First-principles data

Q: What does r²SCAN give for beta-Zn2V2O7 [C2/m] ((001) in-plane biaxial strain of -4.5%, no out-of-plane cell relaxation)?
A: The conduction-band effective mass is 1.42 m_e.

Task: estimate the MS2 result for monoclinic Ag2 O6 P1 V1 [C2/m] (remark: doubtful).
Answer: conduction-band effective mass 3.68 m_e

Task: estimate the SCAN+rVV10 result for FeNiHf2O6 [R3] (remark: doubtful).
Answer: conduction-band effective mass 2.27 m_e

Task: estimate the rVV10 result for monoclinic C4H4N8 [P2_1/c].
Answer: conduction-band effective mass 1.67 m_e

Q: What does GGA-PBEsol give for InGa4P2As3 [Imm2] (-4.5% biaxial strain in the (001) plane, other dimensions held)?
A: The conduction-band effective mass is 0.33 m_e.

Q: What does rSCAN give for tetragonal Al1 Na1 S4 Si1 [I-4] (remark: doubtful)?
A: The conduction-band effective mass is 1.04 m_e.

Task: estimate the GGA-PBEsol result for monoclinic K2 O5 Sn2 [C2/m].
Answer: conduction-band effective mass 0.33 m_e

Q: What does r2SCAN+rVV10 give for ScBiS3 [R3c] (-2% biaxial strain in the (0001) plane)?
A: The conduction-band effective mass is 0.66 m_e.

Task: estimate the r²SCAN result for tetragonal Ba1 S4 Sn1 Sr1 [I4mm].
Answer: conduction-band effective mass 0.44 m_e

Task: estimate the r²SCAN result for triclinic Al1 As1 Ga3 P2 Sb1 [P1] (under 1 GPa).
Answer: conduction-band effective mass 0.15 m_e

Q: What does LAK give for tetragonal Ca1 N1 O2 Ta1 [I4/mcm]?
A: The conduction-band effective mass is 0.39 m_e.

Task: estimate the v2-sregTM result for Al2Hf2O7 [C2/m].
Answer: conduction-band effective mass 0.54 m_e

Task: estimate the HSE06+D3 result for monoclinic C4H12CuN2O4 [P2_1/c] (under 1 GPa) (remark: doubtful: two programs disagree under rVV10).
Answer: conduction-band effective mass 4.85 m_e

Task: estimate the MGGAC result for triclinic C4H20Al4Cl2P2O6 [P-1].
Answer: conduction-band effective mass 1.53 m_e

Task: estimate the GGA-PBEsol result for Mg2MnSe3 [Imm2] (at 2 GPa).
Answer: conduction-band effective mass 1.74 m_e

Task: estimate the GGA-PBEsol result for monoclinic Al1 La4 N1 O8 Si1 [P2_1/c].
Answer: conduction-band effective mass 0.62 m_e

Q: What does r2SCAN+D3(BJ) give for triclinic Ga2 O11 Si4 [P-1] (fixed Al2Si4O11 cell)?
A: The conduction-band effective mass is 0.50 m_e.

Q: What does PBEsol+D3 give for monoclinic Al2 Ca1 O5 Pb1 [Cm]?
A: The conduction-band effective mass is 0.43 m_e.

Q: What does GGA-PBEsol give for hexagonal Mg1 Mo1 N2 [P6_3/mmc] (uniaxial strain ∥ [11-20]: +0.5%)?
A: The conduction-band effective mass is 0.60 m_e.

Task: estimate the r2SCAN+rVV10 result for orthorhombic Ge1 S1 Se1 [Ima2] (fixed SiSSe cell).
Answer: conduction-band effective mass 0.54 m_e

Task: estimate the HSE06 result for orthorhombic Ag1 Hf1 Sc1 Se4 [Imma].
Answer: conduction-band effective mass 0.32 m_e

Q: What does r²SCAN give for Na2GaH5 [P4/mmm] (on the lattice of Na2AlH5)?
A: The conduction-band effective mass is 0.38 m_e.

Task: estimate the optPBE-vdW result for trigonal Be1 Cd1 Pb2 Se4 [P3m1].
Answer: conduction-band effective mass 0.75 m_e

Task: estimate the PBEsol+D3 result for Au2AlBSe4 [I-4].
Answer: conduction-band effective mass 0.07 m_e